CaBa3Ge2O8 in P-3m1, no. 164 by DFT-HSE06 => formation energy from the elements -2.63 eV/atom
AgPd2Mg in Fm-3m, no. 225 by AM05 => formation energy from the elements -0.42 eV/atom
Al4Ga3P6Sb in R3m, no. 160 by DFT-PBEsol => formation energy from the elements -0.42 eV/atom
Mn4WNb in P-3m1, no. 164 by DFT-PBEsol => formation energy from the elements -0.17 eV/atom
In2AgAu3Sn3 in P3m1 by DFT-PBEsol => formation energy from the elements -0.19 eV/atom
In2Te3 in F-43m by r2SCAN+D3(BJ) => formation energy from the elements -0.37 eV/atom [lab value: In2Te3 (cubic, F-43m): formation enthalpy = -191.6 kJ/mol, or -0.3972 eV/atom (298 K)]
Ba2LaAcO4Br2 in Amm2 by MACE-MPA-0 (machine-learned potential) => formation energy from the elements -3.02 eV/atom
HgMg2Se2Te in Cm, no. 8 by DFT-HSE06 => formation energy from the elements -0.93 eV/atom
Zr3N4 in Pnma, no. 62 by MACE-MPA-0 (machine-learned potential) => formation energy from the elements -1.54 eV/atom
NaO2Cl in Cmcm, no. 63 by DFT-HSE06 => formation energy from the elements -0.63 eV/atom [lab value: NaO2Cl (C2/c): formation enthalpy = -0.7876 eV/atom (298 K)]
Ga3IrHf2 in R-3m, no. 166 by DFT-HSE06 (remark: doubtful: it includes the strain energy of another functional's geometry) => formation energy from the elements -0.65 eV/atom
SnLa2N2Se2 in I4/mmm, no. 139 by DFT-HSE06 => formation energy from the elements -1.33 eV/atom
SnSiO4 in Cmmm, no. 65 by DFT-PBEsol => formation energy from the elements -2.17 eV/atom
MgAg2GeSe4 in I-42m by DFT-PBEsol => formation energy from the elements -0.41 eV/atom
Mg2Ge3 in Pnnm, no. 58 by DFT-PBEsol => formation energy from the elements 0.03 eV/atom
Ti2N2S in P-3m1, no. 164 by DFT-PBEsol => formation energy from the elements -1.50 eV/atom
Ni4Ti3 in I4/mmm, no. 139 by OFR2 (remark: doubtful: it includes the strain energy of another functional's geometry) => formation energy from the elements -0.35 eV/atom
PdBaP2 in Cmcm, no. 63 by vdW-DF-cx (remark: doubtful: it includes the strain energy of another functional's geometry) => formation energy from the elements -0.86 eV/atom
Mn2CoPd9 in I4/mmm, I4/mmm order with 56% unlike pairs by SevenNet-0 (machine-learned potential) => formation energy from the elements -0.12 eV/atom
Cu2La2S5 in P4_2/m, no. 84 by DFT-PBEsol => formation energy from the elements -1.26 eV/atom
Mo4Cr3Nb2 in P-3m1, no. 164 by DFT-HSE06 => formation energy from the elements 0.44 eV/atom
AuPdTi in I4mm, no. 107 by DFT-PBEsol => formation energy from the elements -0.63 eV/atom
Ti3ZrC2Se2 in P3m1, no. 156 by MS-PBEl => formation energy from the elements -1.13 eV/atom
Sn6P3Se4S2 in C2/m by BEEF-vdW => formation energy from the elements -0.22 eV/atom